* Sr<sub>3</sub>GeN<sub>3</sub> (R-3): r2SCAN orientationally averaged effective hole mass (harmonic average) 0.953 m₀